Computed values

- Si4W3 [#139]: DFT-r2SCAN average QTAIM atomic volume of W 15.3 Å^3, average QTAIM atomic volume of Si 12.5 Å^3
- CaO3Pd [#74]: DFT-HSE06 calculated direct band gap 1.62 eV, calculated E_gap with SO coupling 1.21 eV
- La8PtGa2 [C2/m]: DFT-r2SCAN volume 31 Å³/atom
- mullite-type Al2Bi2Ga2O9: DFT-r2SCAN electron effective mass along c 0.49 m_0, electron m* (∥ a) 0.50 m_0, electron effective mass along b 1.3 m_0
- manganese(II) fluorosulfate [#147]: r2SCAN+U+rVV10 hole eff. mass (ab plane) 5.0 m_0
- C8H12BrNO3 [#1]: DFT-HSE06 calculated direct band gap 4.55 eV, calculated E_gap with SO coupling 4.54 eV
- Hf4VIr3 [I4/mmm]: DFT-r2SCAN C11 286 GPa, C12 127 GPa, C13 149 GPa, C33 291 GPa, C44 77.0 GPa, C66 39.5 GPa
- AuCs3F6 [#128]: DFT-r2SCAN formation energy per atom -2.3 eV/atom